DFT results

DFT-r2SCAN predicts that Pd3Ge4 (C2/m, no. 12) has a d_avg (Pd site to first-shell neighbours) of 2.700 angstrom.
DFT-PBEsol predicts that ZrPd3Ge2Si2 (Pm) has a d_avg (Pd site to first-shell neighbours) of 2.581 angstrom.
DFT-PBEsol gives Zr2Pd7 (C2/m, no. 12) a d_avg (Pd site to first-shell neighbours) of 2.787 angstrom.